First-principles data

Q: What does LDA give for LuScTaNbO8 (P2) (remark: doubtful: it includes the strain energy of another functional's geometry)?
A: The mixing energy relative to LuScTa2O8 and LuScNb2O8 in the P2 structure is -0.626 meV/atom.